First-principles data

* CH₃CH(CH₃)OH* dissociation to CH₃CH(CH₂)OH* and H* on the PhEt-covered Mo(110) surface (1.7 PhEt/nm²), 1.75 nm² cell, PhEt: ethylbenzene: rev-vdW-DF2 (remark: this method missed its lab check on clean surfaces' barriers; the search may have missed a lower arrangement of the layer; any barrier to entering the layer is left out) energy of the activated complex relative to the reactant in the gas phase -0.06 eV
* reaction Ru(CH2CHCHCH2)(PhEt)* → Ru(CH2CHCHCH)(PhEt)* + H* on Ru(10-15) precovered with 5.9 NH per nm², 1.69 nm² cell, PhEt: ethylbenzene: RPBE//rev-vdW-DF2 (remark: the layer rearranges into a higher form than its reference, and a lower one may exist; the search may have missed a lower arrangement of the layer) energy of the activated complex relative to the reactant in the gas phase 1.03 eV
* the reaction CH3CH2OH* → CH3CH2O* + H* on Ir(111) precovered with 1.9 (MeCp) per nm², 1.61 nm² cell: r²SCAN+rVV10//rev-vdW-DF2 (remark: the same calculation in rev-vdW-DF2 missed its lab check on clean surfaces' barriers; any barrier to entering the layer is left out) energy of the activated complex relative to the reactant in the gas phase -0.12 eV
* reaction SiCl₄* → SiCl₃* + Cl* on Co/Si-terminated CoSi(100) precovered with 6.8 Cl per nm², 1.17 nm² cell: RPBE//rev-vdW-DF2 (remark: the surface itself rearranges; the layer rearranges into a higher form than its reference, and a lower one may exist; DFT didn't follow the whole path) energy of the activated complex relative to the reactant in the gas phase 3.57 eV
* the reaction CH3CH2OH* → CH3CH2O* + H* on Rh(111) precovered with 3.0 PF3 per nm², 1.01 nm² cell: rev-vdW-DF2 (remark: this method missed its lab check on clean surfaces' barriers; any barrier to entering the layer is left out) energy of the activated complex relative to the reactant in the gas phase -0.03 eV
* the reaction Cu(P(CH3)3)(Cp)* → Cu(cyclo[CCHCHCHCH])(P(CH3)3)* + H* on Al-terminated θ-CuAl2(001) precovered with 2.7 CH3CH(CH2)CH3 per nm², 1.83 nm² cell: RPBE//rev-vdW-DF2 (remark: the barrier may be far too high, as the path may not begin at the reactant's lowest pose; the surface itself rearranges; the search may have missed a lower arrangement of the layer) energy of the activated complex relative to the reactant in the gas phase 1.44 eV, difference in gas-referenced transition-state energy between the covered and clean surfaces (covered − clean) 0.92 eV